Computed values

PBEsol on rescaled r2SCAN geometries run on cobalt monoaluminide (Pm-3m), interstitial S diffusion (remark: not checked against measurements; run without spin, though r2SCAN would give the crystal moments; the small cell strains the interstitial, raising its energy; the small cell strains the saddle, raising its energy) finished: migration barrier for 3D diffusion without ZPE correction = 0.60 eV, migration energy E_m for three-dimensional diffusion including r2SCAN ZPE = 0.58 eV
r2SCAN ΔSCF on r2SCAN+rVV10 geometries run on fluorinated m-HfO2(-111) at a coverage of 18.3 F atoms nm⁻², F atom (bonded to C; one of 6 alike) of intact adsorbed hexafluoroacetylacetone (enol), coverage 0.76 per nm² (remark: its lab check passed, but had no case like this; the surface is metastable, as it has a lower form; a bond of the surface opens) finished: binding energy E_b of the fluorine 1s level with respect to the vacuum level of the surface without adsorbates (calibrated to one measured line) = 694.38 eV